ωB97M-V/C-PCM//B3LYP-D4 predicts that the aqueous cleavage of the Si-N bond of SiF3-NHSiH3 (a cluster model of silicon nitride) by HF (2 further explicit waters, etchant at 1 mol/L, associative path) (remark: this method missed its lab check; the change with temperature is unreliable; rough, as its top isn't a saddle; ωB97M-V's Si-N barriers are far below those from measured etch rates) has a log10 of the Eyring rate per bond in s⁻¹ (80 °C, 1 mol/L of etchant) of 5.7.

transition-state theory on PBEsol with r2SCAN+rVV10's prefactor gives an isolated Mg adatom on F-passivated Si(111) with one F per top-layer Si atom (remark: the same calculation in r2SCAN+rVV10 missed its lab check on barriers; an idealized termination) a rate per path of hopping in the easiest direction (25 °C) of 140000 s⁻¹, a rate per path of hopping in the easiest direction (100 °C) of 4.5e+06 s⁻¹, a rate per path of hopping in the easiest direction (250 °C) of 2.3e+08 s⁻¹ and a rate per path of hopping in the easiest direction (400 °C) of 2.1e+09 s⁻¹.